Calculated properties

- VPd3 in Pm-3m, Ti substituting for V, 1 in 8: DFT (PBEsol) lattice constant a 3.842 Å, mean distance from the doped site to its 12 nearest neighbours 2.723 Å, change in volume per atom 0.373 %
- As3CuGe2 in Imm2, no. 44: r2SCAN meta-GGA lattice constant a 3.970 Å, lattice constant b 11.83 Å, lattice constant c 5.621 Å, density 5.453 g/cm³, mean distance to the nearest neighbour 2.376 Å, shortest distance between two atoms 2.338 Å
- LiNbO3-type ZnGeO3 in R3c: r2SCAN meta-GGA lattice constant a 5.026 Å, lattice constant c 13.07 Å, density 6.483 g/cm³, mean distance to the nearest neighbour 1.897 Å, mean distance from Zn to its 3 nearest neighbours 1.977 Å
- FeTi2V in P4/mmm, no. 123: DFT (PBEsol) lattice constant a 2.930 Å, lattice constant c 6.297 Å, density 6.222 g/cm³, mean distance to the nearest neighbour 2.568 Å, shortest distance between two atoms 2.533 Å
- lithium rubidium molybdate in Cc, no. 9, substitutional zinc on the lithium site, site fraction 1/4: r2SCAN meta-GGA lattice constant a 9.833 Å, lattice constant b 5.662 Å, lattice constant c 10.04 Å, mean distance from the doped site to its 4 nearest neighbours 1.933 Å, change in volume per atom 0.892 %
- MoP2Pd in P63/mmc, no. 194: r2SCAN meta-GGA lattice constant a 3.424 Å, lattice constant c 11.88 Å
- Fr2I4Sn in I4/mmm, no. 139: HSE06 hybrid DFT lattice constant a 6.252 Å, lattice constant c 19.63 Å, density 4.642 g/cm³, mean distance to the nearest neighbour 3.364 Å, shortest distance between two atoms 3.126 Å
- Ru2PtNiAl4 in P4mm: r2SCAN meta-GGA lattice constant a 3.015 Å, lattice constant c 11.58 Å, density 8.890 g/cm³, mean distance to the nearest neighbour 2.536 Å, shortest distance between two atoms 2.492 Å
- CdSiN2 in Pna21, C substituting for N (site 2 of 2), 1 in 16: r2SCAN meta-GGA lattice constant a 5.433 Å, lattice constant b 6.728 Å, lattice constant c 5.237 Å, mean distance from the doped site to its 2 nearest neighbours 1.840 Å, change in volume per atom 0.961 %
- EuI2 in P21/c, Te substituting for I (4-fold site), 1 in 16: DFT (PBEsol) lattice constant a 7.466 Å, lattice constant b 8.035 Å, lattice constant c 7.768 Å, mean distance from the doped site to its 4 nearest neighbours 3.158 Å, change in volume per atom -0.531 %
- AsSe2 in C2/m: r2SCAN+D3(BJ) lattice constant a 15.68 Å, lattice constant b 3.849 Å, lattice constant c 12.02 Å, density 5.216 g/cm³, mean distance to the nearest neighbour 2.382 Å, β of the conventional cell 125.2 °
- Au2Cr in I4/mmm, no. 139: r2SCAN meta-GGA lattice constant a 3.460 Å, lattice constant c 8.518 Å